First-principles data

- Ca2Pd2CoNiP4 in C222: GGA-PBEsol net spin moment 0.10 Bohr magnetons per atom
- NO3Sr2Ta in Cmcm, #63: LMBJ (remark: doubtful) average electron effective mass 0.40 m₀
- SrCaLi in P4/nmm: GGA-PBEsol softest optical mode frequency at q = 0 (negative if unstable) 61.87 cm^-1
- SrInP in P3m1: PBEsol+D3(BJ) theoretical band gap 0.42 eV
- CaSe4Sr3 in Pm-3m, #221: GGA-PBEsol ε(0) 12.7
- CsIO6Pt in P312, #149: MACE-MPA-0 (machine-learned potential) heat of formation -0.87 eV per atom
- CGe4SiSn2 in Pm, #6: LDA DOS within ~0.4 eV of EF 0.241 states/eV per atom, ΔH_mix relative to Ge4Si3C (Pm) and Ge4Sn3C (Pm) 70.18 meV per atom
- MgMn2O3 in C2/m, #12: HSE maximum site-projected spin moment 4.392 Bohr magnetons
- O2PtRb2 in Immm, #71: SevenNet-l3i5 (machine-learned potential) mean atomic volume 19.7 A^3/atom
- BiInO2Y6 in Fm-3m, #225, +1% strain applied along the [110] axis: TASK DOS within ~0.2 eV of EF 0.849 states/eV per atom
- Co3TaZn2 in P4/mmm, #123: LDA (remark: doubtful: it includes the strain energy of another functional's geometry) heat of formation -0.21 eV per atom
- CrFeMn2Ti2 in C2/m, #12: PBEsol+DMFT theoretical band gap 0.00 eV